First-principles data

hybrid DFT (HSE06) predicts that a Si dangling bond (backed by three Si, a centre of the Pb family) near the interface of Si(110) covered by nitrided SiO2 (0.8 Å from interface 1 on the Si side) (remark: one site in one model; this method failed its lab check) has an E(+1/0) − EV, with EV of Si of 0.10 eV, an E_CBM(Si) − ε(+1/0) of 1.03 eV, an ε(+1/0) − E_VBM, a-SiO2 of 3.58 eV, an EC − Et (+1/0, a-SiO2) of 3.89 eV, an E(0/-1) − EV, with EV of Si of 0.96 eV and an E_CBM(Si) − ε(0/-1) of 0.16 eV. HISS predicts that a Si dangling bond (two Si and one O back bonds) near the interface of La-doped HfO2/SiO2/Si(001) (0.5 Å below the upper SiO2/Si(001) interface (interface 1), in the Si) (remark: one site in one model; the same calculation in HSE06 failed its lab check) has an E(+1/0) − EV, with EV of Si of 0.33 eV. hybrid DFT (HSE06) gives H interstitial near the Si3N4–Si(001) interface (d = 1.3 Å from interface 2 into a-Si3N4, bonding: 1 N (q = +1), 1 Si (q = -1)) (remark: one site in one model; one charge is only metastable; its depth differs with its charge; this method missed its lab check) an E(+1/-1) − EV, with EV of Si of 1.34 eV, an E_CBM(Si) − ε(+1/-1) of -0.21 eV, an ε(+1/-1) − E_VBM, a-Si3N4 of 2.80 eV and an EC − Et (+1/-1, a-Si3N4) of 1.64 eV.